Co substituting for Pt in Ca3Pt2Ga4 (C2/m) (1 in 6) was studied in GGA-PBEsol, where its DOS within ~0.4 eV of EF equals 0.527 states/eV per atom.
Within MS-PBEl, TiTl2LiCl6 (10-10) (P-3m1, trigonal) (11.9 Å thick film) is found to have a maximum local spin moment of 0.893 μB.
Within GGA-PBEsol, Ti2GeO6 (1 1 0) (C2/c, monoclinic) (7.7 Å thick film) is found to have a ⟨dNN⟩ of 1.776 Å, a film thickness t from the outermost nuclear positions of 4.987 Å and a minimum nearest-neighbour distance of 1.736 Å.
CuSc3Mg2 (1 1 0) (P4/mmm, tetragonal) (9.2 Å thick film) was studied in HSE (remark: doubtful: it includes the strain energy of another functional's geometry), where its surface energy σ equals 1.20 J/m².